When an O atom (bonded to 1 In and 2 Ga; 3.01 Å from the defect) at an O vacancy (charge +2; the missing O was bonded to 1 In, 1 Ga and 1 Zn; nearest metals Ga at 2.0 Å, Zn at 2.1 Å, In at 2.3 Å, Ga at 2.6 Å and Ga at 3.3 Å) in amorphous InGaZnO4 with a low mass density of 5.53 g cm⁻³ is calculated with LAK on r²SCAN geometries (remark: such values missed their lab check; a learned potential made the glass; includes a lasting rearrangement of the glass), the nuclear quadrupole coupling constant C_Q of ¹⁷O is 5.60 MHz.

We ran ωB97M-V/SMD//B3LYP-D4 on the intermediate in the aqueous cleavage of the Si-O bond of Si(CH=CH2)(OH)2-OSiH3 (a cluster model of a low-k film or a silane's monolayer) by acid hydrolysis with H3O⁺ (3 further explicit waters, etchant at 1 mol/L, associative path; at this point: adduct) and found that its WBI of the Si–O bond to the leaving group is 0.41, its net atomic charge of the silicon centre from intrinsic atomic orbitals is 1.77 e and its IAO partial charge of the leaving oxygen atom is -0.84 e.

When a single bromine solute atom on a substitutional site 2.2 Å below the (110) surface of tantalum is calculated with rev-vdW-DF2 (remark: this method missed its lab check on pure metals), the substitution energy ΔE_sub (Br source: HBr gas minus 0.5 H2, Ta sink: solid Ta) is 2.58 eV and the energy change on moving the impurity to this site from an equivalent site 4.6 Å below the surface is 0.46 eV.

We ran r²SCAN+rVV10 on a top Zr atom (originally bonded to 6 F) carrying 1 H (the surface has 1 F fewer) on ZrF4(100) in the β phase (1.54 nm² cell) and found that its Bader charge of the Zr atom is 2.82 e, its outward displacement of the Zr atom is -0.07 Å, its minimum bond length of the Zr atom to the surface is 2.01 Å and its no. of Zr-surface bonds left is 4.

When the point defect W_Ti in titanium silicon carbide (Ti3SiC2) (space group P63/mmc, no. 194) (the lowest of the inequivalent sites) is calculated with DFT (r2SCAN) (remark: not checked against measurements), the solution energy of W relative to bulk W and bulk Ti is 1.27 eV.

We ran optB88-vdW//rev-vdW-DF2 on the dissociation of adsorbed N2H4 into adsorbed NH2NH and H on NH-precovered Ru(0001) (9.8 NH per nm²) (1.02 nm² cell) (remark: the same calculation in rev-vdW-DF2 missed its lab check on clean surfaces' barriers; the layer rearranges into a higher form than its reference, and a lower one may exist) and found that its forward barrier Ea,fwd, referenced to the adsorbed reactant is 1.15 eV, its reverse barrier referenced to the products adsorbed separately is 0.63 eV, its apparent activation energy relative to the gas-phase reactant is 0.39 eV and its ΔEa,app (covered − clean), with gas-phase reference states is 1.17 eV.

When the gas-phase dissociation SnCl4⁻ → SnCl3⁻ + Cl is calculated with ωB97M-V//ωB97X-D3(BJ) (remark: not checked against measurements), the dissociation energy at 0 K is 1.90 eV.

We ran HSE06-D3(BJ)//r²SCAN+rVV10 on the reaction [C4H7O2]* + HfCp(NMe2)3 → NMe2* + [C4H7O2]Hf(C5H5)(NMe2)2 (HfCp(NMe2)3 = (cyclopentadienyl)tris(dimethylamido)hafnium) at a full inhibitor layer of butanoic acid (bound by nPrCOOH + OH* → C4H7O2* + H2O; 3.4 per nm²), less one molecule per cell, on amorphous SiO2 film surface with an areal OH density of 4.1/nm² (1.45 nm² cell) (remark: not checked against measurements; one patch of a glass that a learned potential made; the separated products may be too high; the slab has a lower form) and found that its reaction energy from the separated reactants to the separated products is -0.47 eV.

We ran scalar-relativistic r²SCAN on the silicon–zinc neutral-atom pair in isolation (lowest electronic state found, classical scattering by the repulsive part of the potential, Zn striking Si at rest, by laboratory energy) (remark: not checked against measurements) and found that its stopping cross section due to elastic nuclear collisions at 333 eV is 417 eV Å², its stopping cross section due to elastic nuclear collisions at 998 eV is 746 eV Å², its stopping cross section due to elastic nuclear collisions at 3328 eV is 1260 eV Å² and its stopping cross section due to elastic nuclear collisions at 9984 eV is 1750 eV Å².

We ran LAK on r²SCAN geometries on ZnO (P63mc) with Ga on 2.08% of the Zn sites (8.8×10²⁰ cm⁻³) (periodic array of neutral dopants, at the undoped r2SCAN lattice, no spin-orbit coupling) (remark: not checked against measurements) and found that its calculated band gap of the pristine host is 1.462 eV.

We ran HSE06 on r²SCAN geometries on an H atom (neighbours Zn at 1.77 Å (which has 5 O); nearest O at 2.33 and 2.33 Å; H at 2.25 Å) with the most spin in its sphere at an O vacancy holding two H (charge +1; as two H on metals; the missing O was bonded to 3 Ga and 1 Zn; nearest metals Ga at 1.8 Å, Ga at 2.0 Å, Ga at 2.4 Å, Zn at 2.5 Å and Ga at 3.5 Å) in amorphous In-Ga-Zn oxide (In:Ga:Zn = 1:4:1) (remark: a learned potential made the glass; the structure isn't a minimum in HSE06; this form is never the stable one in HSE06) and found that its s-projected atomic spin population (PAW sphere) is 0.293 electrons.

We ran transition-state theory with Eckart tunneling on ωB97M-V//ωB97X-D3(BJ) on the gas-phase oxidative addition Rh(C2H4)2(acac) + H2 → RhH2(C2H4)2(acac) (acac: acetylacetonate) (remark: this method missed its lab check on rates; may be far slower at low pressure) and found that its log10 of the per-collision reaction probability at 100 °C in the high-pressure limit is -13.0, its log10 of the per-collision reaction probability at 200 °C in the high-pressure limit is -10.8, its log10 of the per-collision reaction probability at 300 °C in the high-pressure limit is -9.4 and its log10 of the per-collision reaction probability at 400 °C in the high-pressure limit is -8.5.

When the point defect Zn_Si in silicon (Si) (charge -1, spin 1/2, about Cs symmetry, nucleus: Si with 3 Si at 2.33 to 2.36 Å and 1 Zn at 2.36 Å, 3.87 Å from the atom with the most spin, mean of 2 alike) is calculated with DD-PBE0 on HSE06 geometries (remark: the isotropic part lacks core polarization), the A_iso(²⁹Si) is -10.9 MHz and the ²⁹Si dipolar hyperfine coupling T (A∥ = a_iso + 2T) is -4.74 MHz.

When oxygen interstitial close to the amorphous HfO2/amorphous InGaZnO4 interface (3.9 Å into the amorphous HfO2 from interface 1, bonded to 3 Hf + 1 O at charge +2, bonded to 3 Hf at charge -2, Fermi level at the VBM of amorphous InGaZnO4, against O2 molecules) is calculated with HISS (remark: one site in one model; not converged with the cell's size; not checked against measurements), the formation energy for a defect charge of +2 is -3.70 eV, the formation energy for a defect charge of 0 is 0.31 eV and the formation energy for a defect charge of -1 is 3.49 eV.

We ran r²SCAN+rVV10 on Pca2₁ HfO2 with La on 3.12% and Nb on 3.12% of the cation sites (stress-free, one quasi-random Hf30LaNbO64 cell, uniform polarization reversal with oxygen crossing the cation planes, through Pbcm) (remark: not checked against measurements) and found that its switching barrier Eb is 158.3 meV per formula unit, its energy of the switched state referenced to the as-built state, dopants staying on the same sites is 0.6 meV per formula unit and its half of the polarisation reversal 2P_s along the c-axis is 67.9 μC/cm².

We ran transition-state theory on r²SCAN+rVV10 on the reaction O-H* + Ru(EtCp)(dmpd) → O-Ru(EtCp)* + Hdmpd (Ru(EtCp)(dmpd) = (2,4-dimethylpentadienyl)(ethylcyclopentadienyl)ruthenium) on amorphous HfO2 with 6.7 OH per nm² (1.19 nm² cell, gas at 10 Pa) (remark: this method missed its lab check on sticking probabilities; one patch of a glass that a learned potential made) and found that its log10 of the site-normalized net reaction rate in s⁻¹ at 150 °C, with competing channels neglected is -3.8, its log10 of the site-normalized net reaction rate in s⁻¹ at 250 °C, with competing channels neglected is -2.1, its log10 of the site-normalized net reaction rate in s⁻¹ at 350 °C, with competing channels neglected is -2.1 and its log10 of the site-normalized net reaction rate in s⁻¹ at 450 °C, with competing channels neglected is -2.1.

We ran optB88-vdW//rev-vdW-DF2 on the CCH2CH2CHCHCH2CH2CH ring adsorbed on Ir(211) (remark: the same calculation in rev-vdW-DF2 missed its lab check) and found that its ΔEf [CH4(g)/H2(g) reference] is 5.41 eV.

When the point defect P_O in beta-gallium(III) oxide (space group C2/m, no. 12) (threefold (two tetrahedral Ga neighbors) O site, charge +1, P relaxed off the site) is calculated with DFT (PBEsol), the d(P–O) for the nearest O atom among the neighbours of P and of its original site is 1.74 Å, the P–O stretching force constant for the nearest O among the neighbors of P and of its initial site is 12.7 eV/Å², the distance r(P–Ga) to the 2 nearest Ga atoms adjacent to P or to its site before relaxation is 2.22 Å, the longitudinal force constant between P and each of the 2 nearest Ga atoms neighboring it or its starting site is 12.5 eV/Å², the interatomic distance from P to its 3rd nearest Ga among the neighbours of P and of its original site is 2.24 Å and the P–Ga bond-stretching force constant (3rd closest Ga atom among the neighbours of P and of its original site) is 11.9 eV/Å².

When 4H-SiC (P63mc) with Bi on 6.25% of the C sites (3.0×10²¹ cm⁻³) (periodic array of neutral dopants, site beside 4 Si (hexagonal), at the undoped r2SCAN lattice, site symmetry 3m, no spin-orbit coupling) is calculated with LAK on r²SCAN geometries (remark: not checked against measurements; another form is close in energy, and other methods may prefer it; the valence band edge is ill-defined), the calculated mean energy of the lowest minority-spin impurity band in the gap (above the valence band edge) is 0.46 eV, the calculated bottom of the lowest minority-spin impurity band in the gap (above the valence band edge) is 0.07 eV, the calculated top of the lowest minority-spin impurity band in the gap (above the valence band edge) is 0.95 eV, the electron filling of the lowest-energy minority-spin impurity band in the bandgap is 100 %, the share on Bi of the lowest minority-spin impurity band in the gap is 31 % and the contribution from atoms neighbouring the Bi impurity to the lowest-lying minority-spin defect band in the gap is 19 %.

When the coincidence interface of Al(111) with Al2-terminated α-Al2O3(0001) (matched at 3:1 surface cells, rotated by 30°, Al2O3 strained by 2.8% and 2.8%) is calculated with DFT (r2SCAN) (remark: an idealized interface; the interface's composition is only metastable), the shortest Al-Al distance across the interface is 2.65 Å and the shortest Al–O interatomic distance across the interface is 3.69 Å.

We ran rev-vdW-DF2 on atomic C coadsorbed with a pre-existing CO adlayer (3.6 nm⁻²) on Si-terminated CoSi2(111) (1.12 nm² cell) and found that its d_min(C–Co), adsorbate C to surface Co is 1.85 Å and its d_min(C–Si), adsorbate C to surface Si is 1.85 Å.

We ran ωB97X-D3(BJ) on the gas-phase insertion GaF3 + SiH2 → Ga(SiH2F)F2 and found that its entropy of reaction at 298 K and 1 bar is -131.7 J/(mol K) and its change in zero-point energy on reaction is 17.4 kJ mol⁻¹.

When the reaction Si-O + HF → Si-F + H-O of one molecule with one Si-O bond in organosilica glass (SiCOH) with Si:CH3 = 3:2 (model composition Si27C18O45H54) (at one 1.63 Å bond picked as typical, with the attacked Si bonded to 3 O and 1 C, and the leaving O to 2 Si at an angle of 148° to the bond) is calculated with PBE0-D3(BJ) on r²SCAN+rVV10 geometries (remark: the same calculation in r2SCAN+rVV10 missed its lab check on reaction energies; the glass is a bond-switching model), the E(product) − E(empty glass) − E(free molecule) is -0.26 eV.

When the point defect In_Ca in fluorite calcium fluoride is calculated with hybrid DFT (HSE06) (remark: the host's gap may be too narrow; this method missed its lab check), the E(+1/-1) - E_VBM is 6.13 eV and the E_CBM - E(+1/-1) is 3.31 eV.